## hydrogenated amorphous silicon carbonitride (SiCN:H) with 21% H (modelled as Si46N32C26H28), reaction Si-C + H2 → Si-H + H-C of one molecule with one Si-C bond, lowest found in a search over such bonds
rev-vdW-DF2 on r2SCAN+rVV10 geometries results
remark: barely checked against measurements; the glass is a bond-switching model; this glass's gap and easiest reactions may be those of defects; probably about 0.2 eV too low, to judge by coupled cluster on molecules
TS energy (relative to the isolated molecule and bare glass): 1.49 eV

## amorphous SrTiO3, reaction Ti-O + NH3 → Ti-NH2 + H-O of one molecule with one Ti-O bond, mean over 3 typical bonds
rev-vdW-DF2 on r2SCAN+rVV10 geometries results
remark: barely checked against measurements; a learned potential made the glass; probably about 0.2 eV too low, to judge by coupled cluster on molecules; the search is unsure in glasses with a metal; at some sites the attacked bond doesn't fully break
TS energy (relative to the isolated molecule and bare glass): 2.04 eV

## reduced-density amorphous SiO<sub>2</sub>, reaction Si-O + HCl → Si-Cl + H-O of one molecule with one Si-O bond, representative scissile bond of 1.63 Å, attacked Si center 4-fold coordinated by O, departing O 2-fold by Si with a bond angle of 127°
r2SCAN on r2SCAN+rVV10 geometries results
remark: barely checked against measurements; the glass is a bond-switching model; probably about 0.2 eV too low, to judge by coupled cluster on molecules
TS energy (relative to the isolated molecule and bare glass): 1.88 eV
activation energy relative to the molecule's lowest-energy state next to the bond: 2.06 eV

## a-GeSe<sub>2</sub>, reaction Se-Se + H2 → Se-H + H-Se of one molecule with one Se-Se bond, at one 2.31 Å bond picked for a low transition state and for a low product, with the attacked Se bonded to 1 Se and 1 Ge, and the leaving Se to 1 Se and 1 Ge at an angle of 100° to the bond
rev-vdW-DF2 on r2SCAN+rVV10 geometries results
remark: barely checked against measurements; a learned potential made the glass; other bonds change too; probably about 0.2 eV too low, to judge by coupled cluster on molecules; the highest of 2 saddles; a higher saddle may lie on the way
TS energy (relative to the isolated molecule and bare glass): 0.85 eV
activation energy relative to the molecule's lowest-energy state next to the bond: 0.96 eV

## hydrogenated amorphous silicon carbide (a-SiC:H, 42 at.% H, Si<sub>40</sub>C<sub>44</sub>H<sub>60</sub> cell), reaction Si-H + H2S → Si-SH + H2 of one molecule with one Si-H bond, one site selected for low final-state energy, d(Si–H) = 1.49 Å, attacked Si with 1 H and 3 C neighbors, leaving H with 1 Si
r2SCAN+rVV10 results
remark: barely checked against measurements; the glass is a bond-switching model; probably about 0.2 eV too low, to judge by coupled cluster on molecules
TS energy (relative to the isolated molecule and bare glass): 1.98 eV
activation energy relative to the molecule's lowest-energy state next to the bond: 1.33 eV

## a-TeO<sub>2</sub>, reaction Te-O + NH3 → Te-NH2 + H-O of one molecule with one Te-O bond, at one 1.84 Å bond picked for a low transition state, with the attacked Te bonded to 4 O, and the leaving O to 1 Te
rev-vdW-DF2 on r2SCAN+rVV10 geometries results
remark: barely checked against measurements; a learned potential made the glass; probably about 0.2 eV too low, to judge by coupled cluster on molecules; the attacked bond doesn't fully break
TS energy (relative to the isolated molecule and bare glass): 1.04 eV
activation energy relative to the molecule's lowest-energy state next to the bond: 0.74 eV

## amorphous Si2N2O with 1.7 NH2, 3.4 OH and 3.4 NH per nm², etch step (*NH)2(*O)Si(OH) + HCl(g) → (*NH)2SiCl(OH) + *OH (HCl breaking the Si-O back bond), at the Si that starts bonded to O at 1.62, O at 1.66, N at 1.70 and N at 1.73 Å, whose 1.66 Å bond breaks, 1.18 nm² cell
RPBE//r2SCAN+rVV10 results
remark: r2SCAN+rVV10 missed its lab check on barriers; a higher saddle may lie on the way; its edge-sharing tetrahedra may be unusually reactive; one patch of a glass that a learned potential made; one site of one small amorphous model; the saddle covers only a later part of the step; the surface is metastable, as it has a lower form
ΔE<sub>TS</sub> vs. isolated reactants: 1.51 eV

## Si<sub>28</sub>B<sub>6</sub>P<sub>4</sub>O<sub>75</sub> glass (a borophosphosilicate with Si, B and P in the atomic proportions 14:3:2), reaction B-O + H2S → B-SH + H-O of one molecule with one B-O bond, one reaction site chosen for a low transition state: 1.37 Å bond, attacked B 3-fold coordinated by O, leaving O linked to 1 B and 1 Si at 118° from the bond
rev-vdW-DF2 on r2SCAN+rVV10 geometries results
remark: barely checked against measurements; the glass is a bond-switching model; probably about 0.2 eV too low, to judge by coupled cluster on molecules; the attacked bond doesn't fully break; a higher saddle may lie on the way
TS energy (relative to the isolated molecule and bare glass): 0.99 eV
activation energy relative to the molecule's lowest-energy state next to the bond: 1.45 eV